Computed values

Crystal & Symmetry & Functional & Neel temperature [K] & Mean field temperature [K] & Curie Weiss temperature [K] & Magnon bandwidth [meV] & Fastest magnon speed [km/s] \\
\hline
Na$_2$Co$_2$(C$_2$O$_4$)$_3$·2H$_2$O & P2$_1$/c, No. 14 & r²SCAN+U+rVV10 & 0.80 & 16 & -16 & 1.7 & 0.80 \\